hybrid DFT (HSE06) gives ZnCd3Se4 (P-43m) (remark: doubtful: it includes the strain energy of another functional's geometry) an energy of mixing from ZnSe and CdSe in the F-43m structure of 8.665 meV/atom.